Simulation summary

boron nitride (F-43m), magnesium-hydrogen pair (Mg$_{\mathrm{B}}$–H$_{\mathrm{i}}$), charge state -2, Cs symmetry by HSE06 at r²SCAN's lattice => length of the defect's H-B bond 1.158 Å